crystal & space group & method & average Fermi velocity [10⁵ m/s] \\
\hline
BaYAu2 & P4/mmm & LAK & 4.555 \\